Simulation summary

rutile GeO2 (P42/mnm) with a 1.04% Cl fraction on the O sublattice (7.5×10²⁰ cm⁻³), without spin-orbit coupling, periodic arrangement of neutral dopant atoms, undoped bulk r2SCAN cell dimensions / LAK on r2SCAN geometries (remark: not checked against measurements) / εF − εc for rigid undoped-host bands at matched electron concentration: 0.874 eV / N(EF) of the undoped host with rigid bands filled to the same electron concentration: 1.6e+21 per eV per cm³
MgZnO2 in space group Pmc2₁ with 3.12% Al substitution on the Zn sublattice, 6.6×10²⁰ cm⁻³, ordered alloy, periodically repeated neutral dopants, lattice constants fixed at the undoped r2SCAN values, no SOC / r²SCAN (remark: not checked against measurements) / Fermi level position above the CBM (pristine host, same electron density, compensating jellium): 0.754 eV